Compound	Space group	Case	Method	Remark	Result
ZnBeTe$_{2}$	P3m1	-	r²SCAN+rVV10	-	volume 25.2 A^3/atom
Pb$_{3}$O$_{4}$ (red lead)	Pbam	point defect $\mathrm{Br_{O}}$ (3-fold site), substitution level 1/16	MS1	doubtful: it includes the strain energy of another functional's geometry	substitution energy E$_{sub}$ 1.89 eV
Ca2PdAl3	R-3m	Ge substituting for Al, 1 in 12	r²SCAN	-	substitution energy E$_{sub}$ -0.25 eV
MoNb$_{2}$TaAs$_{4}$	P1	-	r²SCAN	-	volume 17.1 A^3/atom
Ag$_{4}$Ca$_{2}$Ba$_{2}$TeS$_{3}$F$_{4}$	I4mm	-	r²SCAN	-	volume 20.2 A^3/atom
(001) MoWNb surface	C2/m	9.0-Å-thick slab	r²SCAN	-	surface formation energy 3.21 J m-2
CoCaLiH$_{6}$	-	(110)-oriented film, ca. 9 Å thick, outermost hydrogen exchanged for bromine	PBEsol	-	workfunction 3.34 eV
CoTi$_{4}$Zr	P4/mmm	point defect $\mathrm{Ta_{Zr}}$, substitution level 1/4	PBEsol	-	density of states within about 0.4 eV of the Fermi energy 1.175 states/eV per atom; degree of spin polarisation around E$_{F}$ -0.34 %; total magnetization of the cell 0.746 μB; largest single-site spin moment (m$_{max}$) 0.309 μB
VInMg$_{2}$O$_{6}$	R3	point defect $\mathrm{Va_{V}}^{×}$, 40-site supercell	r²SCANh	-	computed maximum bandgap in the neighbourhood of the Fermi energy 1.088 eV; total magnetization of the cell 5 μB; largest single-site spin moment (m$_{max}$) 0.699 μB
AuSr$_{2}$N	R$\bar{3}$m	-	PBEsol	doubtful	electron effective mass m* 0.14 m0
WO$_{3}$ (tungsten trioxide)	Pm$\bar{3}$m	point defect $\mathrm{Pt_{W}}$, 25% Pt substitution	WC	-	total magnetization of the cell 2 μB; largest single-site spin moment (m$_{max}$) 0.512 μB
(100) AgPd$_{8}$Fe$_{2}$ surface	C2/m	19.8-Å-thick slab	HSE06	-	computed VBM–CBM gap 0.00 eV
VS (vanadium monosulfide)	P$\bar{6}$m2	point defect $\mathrm{Ti_{V}}$, substitution level 1/18	r²SCAN	-	substitution energy E$_{sub}$ -1.13 eV
Bi4As3	R-3m	Sb substituting for Bi (3-fold site), 1 in 16	HSE06	doubtful: the cells may differ in a second way, such as a distortion that only some of them made, so their differences needn't come from the stated change	density of states within about 0.4 eV of the Fermi energy 0.334 states/eV per atom
La2Sb	Pnma	(001) surface, 21.0 Å film	r²SCAN+SOC	-	density of states within about 0.2 eV of the Fermi energy 1.103 states/eV per atom
Ta3WMo2	Cmmm	(100) surface, 6.9 Å film	PBEsol	-	workfunction 4.84 eV
Cu$_{2}$Y$_{2}$Mg	P4/mbm	point defect $\mathrm{Lu_{Y}}$, 25% Lu substitution	MS-B86bl	-	density of states within about 0.4 eV of the Fermi energy 0.857 states/eV per atom
HfIn7Bi8	Imm2	middle pair	HSE12	doubtful: it includes the strain energy of another functional's geometry	E$_{int}$ of the pair (< 0 for attraction) -0.157 eV
SnTiS$_{3}$Se	Pm	atomically thin sheet, 2-layer	HISS	doubtful: the step to a band edge, which was taken from another method's bands, may not hold here	computed VBM–CBM gap 1.37 eV
NiFeTi$_{4}$	P4/mmm	-	r²SCAN+rVV10	-	density of states within about 0.2 eV of the Fermi energy 0.812 states/eV per atom
cubic antiperovskite Ca$_{3}$GeO	Pm$\bar{3}$m	point defect $\mathrm{S_{O}}$, substitution level 1/8	LDA	-	computed energy gap between occupied and unoccupied states 0.000 eV
Hg$_{3}$CdS$_{2}$Te$_{2}$	Amm2	point defect $\mathrm{Hg_{Cd}}^{×}$, 32-atom supercell, referenced to the pure elements	PET-MAD-S 1.6+D3(BJ) (machine-learned potential)	-	defect formation energy 0.90 eV
(010) Zn$_{6}$TiZr$_{5}$ surface	Cmmm	6.9-Å-thick slab	HSE12	doubtful: it includes the strain energy of another functional's geometry	surface formation energy 1.92 J m-2
(11$\bar{2}$0) Cu$_{2}$Nb surface	P6/mmm	8.5-Å-thick slab	HSE12s+SOC	doubtful: it includes the strain energy of another functional's geometry	surface formation energy 2.18 J m-2